Simulation summary

compound, space group, case, theory, remark, result, lab value
PtAgCu3, Cm, -, MS-PBEl, -, atomic volume 13 A^3/atom, -
AlIn3P4, Cm, -, r²SCAN, -, formation enthalpy -0.4 eV atom⁻¹, -
orthorhombic SrZrO3, Pnma, "+2% biaxial strain in (001), no Poisson relaxation", r²SCAN, -, static dielectric constant ε0 49, "unstrained SrZrO3 (perovskite, Pnma): static permittivity = 30 (ceramic)"
HfNbN2, P-3m1, using the HfZrN2 cell parameters, GGA-PBEsol, -, calculated bandgap 0.0 eV, -
Si2S3O, C2, -, r²SCAN, -, static dielectric constant ε0 6, -
Sn6SiO8, F-43m, -, r2SCAN+D3(BJ)-ATM, "doubtful: the cells may differ in a second way, such as a distortion that only some of them made, so their differences needn't come from the stated change", orientationally averaged refractive index in the long-wavelength limit 2.240, -
Sr2AgAuO4, C2/m, -, GGA-PBEsol, doubtful, directionally averaged hole effective mass (harmonic mean) 1.543 m0, -
NbRh, P4/mmm, (100) plane strained biaxially by +1.6%, HSE, -, lowest optical phonon frequency at Γ (imaginary shown as negative) 148.3 cm⁻¹, -